Computed values

Crystal; Symmetry; Case; Functional; Remark; Result; expt.
WMn2Al; Fm-3m, #225; -; PW91; -; "electronic density of states near the Fermi level (within about 0.2 eV) 0.786 states/eV per atom; mean Fermi velocity ⟨vF⟩ 2.287 10⁵ m/s; degree of spin polarisation around EF -66.36 %; highest spin moment of any atom 0.538 μ_B"; -
YScAlN3; P3m1, #156; -; SevenNet-l3i5 (machine-learned potential); -; single-crystal elastic constant C44 102.1 GPa; -
simple cubic germanium; Pm-3m, #221; -; LDA; -; incompressibility 78 GPa; Ge (phase not stated): bulk modulus 77 GPa (powder, from equation-of-state fit, energy-dispersive X-ray diffraction)
In2TeSe; -; sheet; CHGNet 0.3.0+D3(BJ) (machine-learned potential); without LO-TO splitting; highest phonon wavenumber at q = 0 (without LO–TO splitting) 168 1/cm; -